[PBE] HfNbCN [P4/mmm], (110) surface, 9.0 Å film: ⟨dNN⟩ = 2.166 Å, z_max − z_min of the slab's atomic positions = 6.952 Å, shortest nearest-neighbor distance = 2.043 Å
[LDA] Ni₄InSb(112̄0) [P6̄m2, #187], 4.2 Å thick: ⟨dNN⟩ = 2.468 Å, z_max − z_min of the slab's atomic positions = 2.835 Å, shortest nearest-neighbor distance = 2.445 Å
[PBEsol] NiRu [P4/mmm], (110) surface, 5.4 Å film: ⟨dNN⟩ = 2.502 Å, z_max − z_min of the slab's atomic positions = 3.521 Å, shortest nearest-neighbor distance = 2.489 Å
[PBE] tellurium-I(101̄1), 9.5 Å thick: ⟨dNN⟩ = 2.884 Å, z_max − z_min of the slab's atomic positions = 6.231 Å, shortest nearest-neighbor distance = 2.860 Å
[PBEsol] lithium tantalate(010) [Cmcm, #63], 3.8 Å thick: ⟨dNN⟩ = 1.884 Å, z_max − z_min of the slab's atomic positions = 2.288 Å, shortest nearest-neighbor distance = 1.814 Å
[PBE] ordered Ga₀.₆Al₀.₄As(100) [Imm2, #44], 6.1 Å thick: ⟨dNN⟩ = 2.478 Å, z_max − z_min of the slab's atomic positions = 4.560 Å, shortest nearest-neighbor distance = 2.454 Å
[PBE] Ni3Sn2Sb2 [C2/m], (001) surface, 5.2 Å film: ⟨dNN⟩ = 2.597 Å, z_max − z_min of the slab's atomic positions = 3.493 Å, shortest nearest-neighbor distance = 2.584 Å
[PBEsol] LiAsSe2 [C2/m], (110) surface, 16.2 Å film (remark: doubtful: the cells may differ in a second way, such as a distortion that only some of them made, so their differences needn't come from the stated change): ⟨dNN⟩ = 2.449 Å, shortest nearest-neighbor distance = 2.326 Å
[PBEsol] ZrSnS4 [Imma], (110) surface, 5.1 Å film: ⟨dNN⟩ = 2.400 Å, z_max − z_min of the slab's atomic positions = 3.515 Å, shortest nearest-neighbor distance = 2.364 Å
[PBEsol] rutile-type zirconium dioxide(001), 4.9 Å thick: ⟨dNN⟩ = 2.002 Å, z_max − z_min of the slab's atomic positions = 3.096 Å, shortest nearest-neighbor distance = 1.987 Å
[PBEsol] chalcopyrite AgAlS2 [I-42d], (110) surface, 8.0 Å film: ⟨dNN⟩ = 2.278 Å, z_max − z_min of the slab's atomic positions = 6.997 Å, shortest nearest-neighbor distance = 2.160 Å
[PBEsol] TiVO4 [Pc], (010) surface, 9.1 Å film: ⟨dNN⟩ = 1.819 Å, z_max − z_min of the slab's atomic positions = 8.723 Å, shortest nearest-neighbor distance = 1.736 Å